DFT results

Compound, System, Theory, Remark, Result
Ru(0001) with a quarter monolayer of atomic oxygen adsorbed at hcp hollows in a (2×2) arrangement, "O atom (bonded to S, and to Ru of the surface) of intact adsorbed SO2, coverage 0.99 per nm²", r²SCAN+rVV10, -, length of the O–S bond 1.54 Å; adsorbate–substrate bond distance d(O–Ru) 2.14 Å; height above the topmost non-hydrogen atom of the adsorbate-free surface 0.9 Å
"SnO2(110) (rutile), hydroxylated, with 4.7 terminal OH/nm² and 4.7 bridging OH/nm²", "O atom (in CH3O3S; bonded to S; accepting an H bond from O; one of 2 alike) of the adsorbed product of the step OH* + MeSO3H → O3SMe* + H2O, coverage 0.78 per nm²", r²SCAN+rVV10, the product may have lower forms, "length of the O–S bond 1.44 Å; accepted H-bond length (H···acceptor, O donor) 1.82 Å; height above the topmost non-hydrogen atom of the adsorbate-free surface 1.9 Å"